First-principles data

## rock-salt lithium hydride, nickel-for-lithium substitution, 3.7% Ni substitution
AM05 results
total spin moment m_s of the cell: 1 Bohr magnetons
largest atomic spin magnetic moment: 0.668 Bohr magnetons

## CoNi2Si6 [Immm]
PET-OMat-S (machine-learned potential) results
volume per atom: 13.0 Å^3/atom

## Ga₃Al₃As₂Sb₄ [#1], silicon-for-antimony substitution (site 2 of 4), substitution level 1/8
GGA-PBEsol results
substitutional energy: 0.81 eV

## MoReSe₄ [#8], isolated sheet, layer number N = 1
rev-vdW-DF2 results
work function: 4.56 eV